Calculations on a free-standing (001) film of 6 cation layers cut from monoclinic (P21/c) HfO2 (2×1 cell, bare, doped with 1 Zr for Hf per 53 Å² cell, dopants in the second cation layer) with r²SCAN+rVV10 (remark: not checked against measurements) yield a solution energy (taking up monoclinic ZrO2 and giving off monoclinic HfO2) of -0.019 eV per Zr and a vacuum-level step change ΔΔE_vac (doped minus undoped, dopant side minus opposite side) of -0.02 eV.
With r2SCAN meta-GGA, we obtain for an O atom (bonded to 3 Ga; 2.67 Å from the defect) at an O vacancy (charge +2; the missing O was bonded to 1 In, 2 Ga and 1 Zn; nearest metals Ga at 1.9 Å, Zn at 2.2 Å, In at 2.3 Å, Ga at 2.4 Å and Ga at 3.5 Å) in amorphous oxide with a metal composition of In:Ga:Zn = 1:4:1 (remark: such values missed their lab check; a learned potential made the glass; includes a lasting rearrangement of the glass) a ¹⁷O quadrupolar coupling constant C_Q of 4.89 MHz and an electric-field-gradient (EFG) asymmetry η of 0.61.
With RPBE//rev-vdW-DF2, we obtain for cyclo[CH(CH<sub>2</sub>CH<sub>3</sub>)CH<sub>2</sub>CH<sub>2</sub>CH<sub>2</sub>CH<sub>2</sub>]* on Al-terminated Ni<sub>2</sub>Al<sub>3</sub>(10-11) (remark: the same calculation in rev-vdW-DF2 missed its lab check) an adsorbate binding energy (negative = attractive) of 0.23 eV and a formation energy relative to CH<sub>4</sub>(g) and H<sub>2</sub>(g) of 5.90 eV.
Calculations on an O atom (in OH; bonded to H, and to C of the surface) of reacted atomic O (turned into OH (with H from the slab, on C)) on hydrogen-terminated diamond(111) with one H per top C atom (adsorbate coverage of 1.14 per nm²) with r²SCAN+rVV10 (remark: other products may be lower) yield an oxygen–hydrogen bond length of 0.96 angstrom, an O(adsorbate)-C(surface) bond distance of 1.44 angstrom and a vertical offset Δz from the highest non-H atom of the pre-adsorption surface of 1.5 angstrom.
With rev-vdW-DF2, we obtain for the band of the rock of CH2 bonded to three Ru (mixed with the wag of CH2 bonded to three Ru; one mode per cell) at the reacting site after the step Me* → CH2* + H* (earlier: Me is adsorbed alone) on bare (0001)-oriented Ru (1.0 nm² supercell) (remark: such values missed their lab check in r2SCAN+rVV10; the product may have lower forms) a harmonic normal-mode frequency of 659 cm⁻¹.
Calculations on EtOH adsorbed on AlN(10-10), with one NH2 on each top Al and one H on each top N (associative (non-dissociative) adsorption at 1.08 nm⁻²) with ωB97M-V//r²SCAN+rVV10 (remark: not checked against measurements) yield an electronic adsorption energy ΔE<sub>ads</sub>, exothermic negative of -0.58 eV.
Calculations on a (10-10)-oriented ZrB<sub>2</sub> surface in P6/mmm, No. 191 (AlB<sub>2</sub> prototype, asymmetric slab 16.5 Å thick, relaxed (1×1) cell, interplanar gap at the cut 0.91 Å, B and Zr terminations, B site 0.85 Å beneath the outermost atom of the Zr-terminated surface) with r2SCAN meta-GGA (remark: r2SCAN probably overstates the clean faces' magnetism) yield an outward displacement from the ideal bulk position of 0.00 angstrom, an in-plane displacement from the bulk position of 0.00 angstrom, a Bader charge of -1.26 e and a shortest B-B interatomic distance of 1.82 angstrom.
With PBEsol on r²SCAN geometries, we obtain for a nickel-on-tantalum substitution in Ta<sub>2</sub>AlC in P6<sub>3</sub>/mmc, No. 194 (remark: not checked against measurements) a Ni impurity formation energy, referenced to bulk Ni and bulk Ta of 2.24 eV.